Computed values

Formula  System  Method  Remark  Result
interstitial hydrogen in amorphous indium tungsten zinc oxide (In:W:Zn = 3:1:2)  155-atom cell, configuration 1, Fermi energy at the conduction band edge, ½H2 reference  HISS  a learned potential made the glass; not checked against measurements  formation energy at the most stable site in charge state +1 -0.18 eV; formation energy at the energetically preferred site for net charge -1, taking only the hydride form for the -1 state -0.36 eV; formation energy E_f at the most favorable site for OH with two neighboring trapped electrons at charge -1 -0.55 eV
H interstitial in amorphous In-Si-O (In:Si = 5:1)  155-atom cell, configuration 1, Fermi energy at the conduction band edge, ½H2 reference  r2SCAN  a learned potential made the glass; not checked against measurements  formation energy at the most stable site in charge state +1 -1.33 eV; formation energy at the energetically preferred site for net charge -1, taking only the hydride form for the -1 state 0.76 eV
interstitial H in amorphous In-Si oxide (In:Si = 14:1)  152-atom sample no. 5, Fermi level at the conduction band minimum, against ½H2  r2SCAN  a learned potential made the glass; not checked against measurements  formation energy at the most stable site in charge state +1 -1.79 eV; formation energy at the energetically preferred site for net charge -1, taking only the hydride form for the -1 state 1.41 eV
oxygen vacancy in amorphous mixed In–Zn oxide, metal ratio In:Zn = 1:3  153-atom cell, configuration 1, Fermi energy at the conduction band edge, ½O2 reference  r2SCAN  a learned potential made the glass; not checked against measurements  formation energy at the most stable site in charge state +2 1.35 eV